The reaction [C2F3O2]* + MoO2Cl2 → Cl* + [C2F3O2]MoO2Cl at a full inhibitor layer of CF3COOH (bound by CF3COOH + OH* → C2O2F3* + H2O; 3.4 per nm²), less one molecule per cell, on amorphous SiO<sub>2</sub> surface bearing 4.1 OH groups per nm² (supercell area 1.45 nm², p<sub>gas</sub> = 10 Pa) was studied in transition-state theory on HSE06-D3(BJ)//r²SCAN+rVV10 (remark: not checked against measurements; an unconfirmed saddle; one patch of a glass that a learned potential made; the slab has a lower form; with estimated vibrations), where its lg(k/s⁻¹) for the reaction starting from the adsorbed state, 400 °C equals -0.3.
The reaction [C5H7O2]* + Mo(NMe2)4 → NMe2* + [C5H7O2]Mo(NMe2)3* (Mo(NMe2)4 = tetrakis(dimethylamido)molybdenum) at a full inhibitor layer of acetylacetone (enol) (bound by Hacac + OH* → C5H7O2* + H2O; 3.6 per nm²), less one molecule per cell, on amorphous Al<sub>2</sub>O<sub>3</sub> surface bearing 7.2 OH groups per nm² (supercell area 1.11 nm², p<sub>gas</sub> = 10 Pa) was studied in transition-state theory on rev-vdW-DF2//r²SCAN+rVV10 (remark: not checked against measurements; a higher saddle may lie on the way; an unconfirmed saddle; one patch of a glass that a learned potential made; the slab has a lower form; with estimated vibrations), where its lg(k/s⁻¹) for the reaction starting from the adsorbed state, 250 °C equals -16.0.